Calculated properties

ZrGeSi4O12 (C222)
functional: MACE-MPA-0+D3(BJ) (machine-learned potential)
remark: doubtful: the cell and its end members may not have kept one structure
mixing energy relative to ZrSi2O6 and GeSi2O6 in the C222 structure: 3.771 meV/atom